Calculations on rhombohedral NiCu5Al4 intermetallic (R-3m) with r2SCAN yield a rigidity modulus of 56 GPa and a modulus of elasticity in tension of 148 GPa.

With r2SCAN+rVV10, we obtain for trigonal BaMg3GeBiI (P-3m1) an average volume per atom of 32 Å^3/atom.